{"formula": "tetragonal Sc3Pd2Ni", "sg": "P4/mmm", "xc": "PBEsol", "DOS near EF (about ±0.2 eV) [states/eV per atom]": 0.621}
{"formula": "cubic MgZrF6", "xc": "SOGGA", "remark": "without LO-TO splitting", "highest Γ-point phonon frequency [cm⁻¹]": 653}
{"formula": "tetragonal B2AsN", "sg": "P-4m2", "case": "+1.5% equibiaxial strain in (001), other strain components zero", "xc": "SG4", "remark": "without LO-TO splitting", "highest Γ-point phonon frequency [cm⁻¹]": 814}
{"formula": "Ge2MnTe4", "sg": "C2/m", "xc": "MACE-MPA-0 (machine-learned potential)", "ΔHf [eV atom⁻¹]": -0.12}
{"formula": "hexagonal NbTe", "sg": "P6_3/mmc", "xc": "LDA", "cell volume per atom [Å3/atom]": 20.5}
{"formula": "Ga5Al3N8", "sg": "R3m", "xc": "PET-OMAD-S (machine-learned potential)", "direction-averaged lattice contribution to the thermal conductivity at 300 K [W/(m·K)]": 101.0, "κL perpendicular to c at 300 K [W/(m·K)]": 125.7, "lattice thermal conductivity parallel to c (300 K) [W/(m·K)]": 51.52, "mean κ_lat of the monoisotopic crystal at T = 300 K [W/(m·K)]": 112.6}
{"formula": "rhombohedral ordered In0.2Al0.8As0.2Sb0.8", "sg": "R3m", "case": "uniaxially strained by -1.5% along [11-20]", "xc": "HSE03", "calculated direct gap Eg,dir [eV]": 0.312}
{"formula": "rhombohedral Al7N2P4As", "sg": "R3m", "xc": "r2SCAN+D3(BJ)-ATM", "cell volume per atom [Å3/atom]": 17.6}
{"formula": "monoclinic InVO4", "sg": "P2/c", "case": "lattice parameters set to InTaO4 values", "xc": "DD-r2SCANH", "calculated direct gap Eg,dir [eV]": 3.128}
{"formula": "rhombohedral ordered K0.5Na0.5BaBr3", "sg": "R3", "xc": "HSE06", "ΔHf [eV atom⁻¹]": -2.20}
{"formula": "MnP-type NiSi", "case": "uniaxially strained by +0.75% along [010]", "xc": "HISS", "DOS near EF (about ±0.2 eV) [states/eV per atom]": 0.165, "strain-induced change in total energy [meV atom⁻¹]": 0.360, "uniaxial stress (+ tensile, − compressive) [GPa]": 1.222}
{"formula": "tetragonal FeRh3Al2", "sg": "P4/mmm", "case": "uniaxially strained by -1.5% along [100]", "xc": "r2SCAN", "net spin moment [μ_B/atom]": 0.73}
{"formula": "NiAs-type MgTe", "sg": "P6_3/mmc", "case": "+1.5% equibiaxial strain in (0001)", "xc": "AM05", "calculated energy gap [eV]": 0.73, "experimental value": "unstrained MgTe (zincblende, F-43m): band gap 3.4 eV (direct, low temperature)"}
{"formula": "Si2N2O", "sg": "Cmc21", "case": "+4.5% biaxial strain in the (001) plane, other dimensions held", "xc": "vdW-DF", "calculated direct gap Eg,dir [eV]": 4.632}
{"formula": "cubic Sr4In6O12Te", "sg": "I-43m", "xc": "PBEsol+D3(BJ)", "remark": "doubtful: it includes the strain energy of another functional's geometry", "ΔHf [eV atom⁻¹]": -1.84}
{"formula": "orthorhombic Na2GeBrCl3", "sg": "Amm2", "xc": "HISS", "calculated energy gap [eV]": 4.26}
{"formula": "MgIn3", "sg": "I4/mmm", "xc": "PET-OMAD-S (machine-learned potential)", "remark": "without LO-TO splitting", "highest Γ-point phonon frequency [cm⁻¹]": 164}
{"formula": "monoclinic ZnMoO4", "sg": "P2_1/c", "case": "-1% equibiaxial strain in (001)", "xc": "PET-OMAD-S (machine-learned potential)", "strain-induced change in total energy [meV atom⁻¹]": 0.275, "average in-plane stress (tensile positive) [GPa]": -0.164}
{"formula": "monoclinic ordered Hf0.5Zr0.5SSe", "sg": "Cm", "xc": "PET-MAD-S 1.6+D3(BJ) (machine-learned potential)", "frequency of the lowest Γ-point optical mode (negative values denote imaginary frequencies) [cm⁻¹]": 61.73}
{"formula": "tetragonal Li5AgSb2O8", "sg": "P-4", "xc": "AM05", "electron effective mass m* [m₀]": 0.44}
{"formula": "SrCaNBr", "sg": "P63mc", "case": "on the lattice of SrCaNI", "xc": "PBEsol", "remark": "without LO-TO splitting", "highest Γ-point phonon frequency [cm⁻¹]": 429}
{"formula": "rhombohedral In2GeO", "sg": "R-3m", "xc": "PBEsol", "ΔHf [eV atom⁻¹]": -0.53}
{"formula": "MgSnPbTe3", "sg": "Imm2", "xc": "PET-OMAD-S (machine-learned potential)", "frequency of the lowest Γ-point optical mode (negative values denote imaginary frequencies) [cm⁻¹]": 32.51}
{"formula": "hexagonal HgScAu2Si2", "sg": "P-6m2", "case": "+3% equibiaxial strain in (0001)", "xc": "LDA", "cell volume per atom [Å3/atom]": 17.9}
{"formula": "BaAgAsO4", "sg": "Cmcm", "xc": "N12", "ΔHf [eV atom⁻¹]": -1.61}
{"formula": "ScBi2SbS6", "sg": "P1", "case": "+2.4% uniaxial strain along [001]", "xc": "DD-RSH-CAM", "calculated direct gap Eg,dir [eV]": 2.581}
{"formula": "tetragonal HgHf2Ti", "sg": "P4/mmm", "xc": "HSE06", "calculated energy gap [eV]": 0.00}
{"formula": "tetragonal YInSc2Te2", "sg": "P4mm", "xc": "HISS+SOC", "DOS near EF (about ±0.2 eV) [states/eV per atom]": 0.584}
{"formula": "tetragonal LaNiPdAs2", "sg": "I-4m2", "case": "+1.5% equibiaxial strain in (110), other strain components zero", "xc": "PBEsol+DMFT", "calculated energy gap [eV]": 0.00}
{"formula": "orthorhombic Ga4AlN4Sb", "sg": "Imm2", "xc": "PET-MAD-S 1.6 (machine-learned potential)", "bulk modulus B [GPa]": 141}
{"formula": "orthorhombic MoRh2Cu", "sg": "Pmmm", "xc": "PET-OMat-S (machine-learned potential)", "frequency of the lowest Γ-point optical mode (negative values denote imaginary frequencies) [cm⁻¹]": 116.0}
{"formula": "tetragonal ordered Ba0.5Ca0.5InAlTe4", "sg": "P422", "xc": "DD-PBE0+SOC", "calculated direct gap Eg,dir [eV]": 1.451}